Simulation summary

- Ca5AgO6 (C2/m): DFT-r2SCAN net magnetization 0.0 μB/atom
- triclinic Rb2 S1 Sb2 Se3 (P1, triclinic), N_{S}, growth conditions most conducive to defect formation: r2SCAN+rVV10 with HSE06 band edges formation energy (EF = Eg/2) 2.65 eV
- α-AgI3O8, Ag_{i}: DFT-HSE06 (+1/-1) defect level above the top of the valence band 2.10 eV, (+1/-1) defect level below the bottom of the conduction band 1.63 eV
- monoclinic As3 Mg2 P1 Si2 (C2, monoclinic), V_{P}: r2SCAN with HSE06 band edges (remark: further charges may be stable) PL band width W(300 K) for electron capture by the +1 state 0.28 eV
- tetragonal Cd1 Se5 Zn4 (I-4m2, tetragonal), (1110) surface, Cd1 Se5 Zn4 termination above Cd1 Se5 Zn4: DFT-r2SCAN mean in-plane tensile surface stress 0.3 N/m
- orthorhombic Al2 B2 Ru3 (Cmmm, orthorhombic), (010) surface, B termination above Ru: DFT-r2SCAN mean in-plane tensile surface stress 6.3 N/m
- anhydrite (anhydrous calcium sulfate), Mg_{Ca}: r2SCAN with HSE06 band edges PL band width W(300 K) for electron capture by the +1 state 0.81 eV
- wurtzite ZnO (P63mc), Ga on Zn's site next to Li on Zn's site: DFT-HSE06 (remark: a level of Li_Zn(0) may be missing; Li_Zn probably holds its hole too weakly here) pairing energy (positive = bound) for Fermi level at the valence band maximum 0.41 eV, pairing energy (positive = bound) for neutral defects 2.94 eV
- monoclinic Mo2 O7 Zn1 (P2_1, monoclinic), Co_{Zn}: DFT-HSE06 (+1/0) defect level above the top of the valence band 1.52 eV, donor ionization energy (+1/0) 3.34 eV, acceptor ionization energy (0/-1) 4.81 eV, (0/-1) defect level below the bottom of the conduction band 0.04 eV
- HfSiO4 (I41/amd), Al on Si's site next to N on O's site: PBE0 (remark: the host may rearrange around Al_Si–N_O(+2)) (+3/+2) defect level above the top of the valence band 2.41 eV, (+2/-1) defect level above the top of the valence band 2.61 eV
- hexagonal Ge1 Hf1 Mn1 (P-62m, hexagonal), (10-10) surface, Hf termination above Ge: DFT-r2SCAN mean in-plane tensile surface stress 0.4 N/m
- Ba2In3Sn (Cm), (100) surface, ending in Ba over In: DFT-r2SCAN work function Φ 2.4 eV
- orthorhombic Au2 Te2 Y7 (Imm2, orthorhombic), (010) surface, a half layer of YTe2 termination above Y: DFT-r2SCAN mean in-plane tensile surface stress 0.7 N/m
- orthorhombic La2 Mg1 Te5 Zn1 (Cmc2_1, orthorhombic), V_{Zn}: DFT-HSE06 (0/-2) defect level above the top of the valence band 0.47 eV, (0/-2) defect level below the bottom of the conduction band 0.90 eV
- C18H4CuF10N2O4 (P-1): r2SCAN+rVV10 monolayer thickness excluding van der Waals radii 14.43 Å, basal spacing of the crystal 14.94 Å, min. interlayer contact length 2.77 Å
- θ-CuGa2, (001) surface, Ga termination above Cu: DFT-r2SCAN work function Φ 4.8 eV